1. gaseous CoCl2(NH3): r²SCAN-D4//PBE0-D3(BJ) energy of the broken-symmetry doublet relative to the quartet 52.3 kJ mol⁻¹
2. gaseous WF3: ωB97M-V//PBE0-D3(BJ) energy of the broken-symmetry doublet relative to the quartet 16.1 kJ mol⁻¹
3. gaseous ZrI: ωB97M(2)//PBE0-D3(BJ) (remark: spin-orbit coupling is treated only roughly) energy of the broken-symmetry doublet relative to the quartet 17.1 kJ mol⁻¹
4. gaseous Mo(thd)3, thd: 2,2,6,6-tetramethyl-3,5-heptanedionato: PBE0-D3(BJ) energy of the broken-symmetry doublet relative to the quartet 71.3 kJ mol⁻¹